Computed values

solid Mo(C5H8N2)(CO)5 (C5H8N2 has SMILES Cn1[c-][n+](C)cc1) (molecular crystal, space group Cc, 4 formula units per primitive cell, hypothetical packing copied from the Cr analogue) was studied in rev-vdW-DF2, where its mean Mo-C bond length equals 2.074 Å, its shortest intermolecular O-H contact equals 2.32 Å, its shortest intermolecular O-C contact equals 2.98 Å, its shortest intermolecular C-H contact equals 2.74 Å and its shortest intermolecular Mo-C contact equals 4.26 Å.